amorphous SiO2 with 4.1 OH per nm², reaction O-H* + HfCp2Me2 → O-Hf(C5H5)2Me* + CH4 (HfCp2Me2 = bis(cyclopentadienyl)dimethylhafnium) at a full inhibitor layer of (dimethylamino)trimethylsilane (bound by SiMe3(NMe2) + H* → SiC3H9* + C2H7N; 2.8 per nm²), 1.45 nm² cell by r²SCAN+rVV10 (remark: not checked against measurements; from a constrained structure, not a true saddle; one patch of a glass that a learned potential made; the slab has a lower form; the true top may be higher) => apparent barrier (transition state vs. separated reactants) 1.95 eV, activation barrier relative to the adsorbed state 2.53 eV, increase in TS energy caused by the inhibitor, relative to the uninhibited surface, each at its best site 2.68 eV